Computed values

formula, symmetry, case, method, remark, result, experiment
Fe₂CoMn₃, P2/m, under biaxial strain of -1.5% in the (010) plane, MEAM (force field), -, "energy relative to the unstrained cell 4.250 meV/atom; mean in-plane stress, positive in tension -3.872 GPa", -
CuInSb, I4mm, -, GGA-PBEsol, doubtful, mean Fermi velocity 9.338 10⁵ m/s, -
ScFeSb, P63mc, -, AM05+SOC, -, magnetic moment 0.46 μB/atom, -
BaLa₂FeS₅, I4/mcm, FM ordering, HSE06 hybrid DFT, -, volume 24.3 Å³/atom, -
InS, P63/mmc, at 8 GPa, GLLB-SC, -, electron effective mass 0.48 m_e, "InS (orthorhombic, Pnnm) at ambient pressure: electron mass 0.4 m_e"
Ti₅Fe₄Au, P4/mmm, -, SevenNet-0 (machine-learned potential), -, volume 13.9 Å³/atom, -
NbCo₂Al₅, I4/mmm, -, GGA-PBEsol, -, volume 13.5 Å³/atom, -
BiInO3, Pna21, "+2.25% biaxial strain in the (100) plane, other dimensions held", GGA-PBEsol, -, onset of strong absorption (10 per μm) 3.013 eV; reflectance at 589 nm 21.83 %; refractive index at 589 nm 2.754; extinction coefficient at 589 nm 0.000; refractive index at 193 nm 1.925; extinction coefficient at 193 nm 1.581, -
La₂AsTe, Cmme, -, r2SCAN meta-GGA, -, bulk modulus 63 GPa, -
ZrPdSi, P6₃mc, -, TASK, -, density of states within about 0.2 eV of the Fermi level 0.225 states/eV per atom, -
Ti2WAl2, C2/m, at 5 GPa, r2SCAN meta-GGA, -, density of states within about 0.2 eV of the Fermi level 0.641 states/eV per atom, -
ZrNiAs, Cmcm, -, r2SCAN+D3(BJ), -, longest distance from As to its first shell of neighbours 2.220 Å, -
Lu₂MnIr₄As₃, P4̄m2, -, SevenNet-l3i5 (machine-learned potential), not the ground state; doubtful: it relaxed to a cell whose proportions differ from the given one's by over 8%, shear modulus (Hill average) 36.80 GPa; Young's modulus (Hill average) 102.1 GPa; elastic constant C11 180.7 GPa; elastic constant C12 128.3 GPa; elastic constant C13 122.2 GPa; elastic constant C33 258.2 GPa, -
Ca₅Cd₄Sn, P4/mmm, -, MACE-MPA-0 (machine-learned potential), -, formation energy -0.43 eV/atom, -
Au2HgGeTe2S2, C2, -, PET-OMAD-S+D3(BJ) (machine-learned potential), -, volume 23.9 Å³/atom, -
GaAl₃P₂As₂, Amm2, under biaxial strain of -0.8% in the (010) plane, GGA-PBEsol, -, calculated smallest direct gap 1.253 eV, -